Task: estimate the r2SCAN result for F13 Na5 Nb2 in C2/m, monoclinic.
Answer: mean Bader basin volume (Na) 8.2 Å³, mean Bader basin volume (Nb) 10.4 Å³ and mean Bader basin volume (F) 14.9 Å³

Q: What does r2SCAN give for Cu1 Ni14 Ti1 in P4/mmm, tetragonal?
A: The mean Bader basin volume (Ti) is 8.7 Å³, the mean Bader basin volume (Ni) is 11.0 Å³ and the mean Bader basin volume (Cu) is 10.5 Å³.

Q: What does r2SCAN+U give for Cd3 O6 Pu1 in P-1, triclinic?
A: The mean Bader basin volume (Cd) is 15.7 Å³, the mean Bader basin volume (Pu) is 13.8 Å³ and the mean Bader basin volume (O) is 14.2 Å³.

Task: estimate the r2SCAN result for Ca2 O10 Si2 Sn1 Ti1 in P-1, triclinic.
Answer: mean Bader basin volume (Ca) 12.0 Å³, mean Bader basin volume (Ti) 6.8 Å³, mean Bader basin volume (Sn) 9.4 Å³, mean Bader basin volume (Si) 2.8 Å³ and mean Bader basin volume (O) 14.4 Å³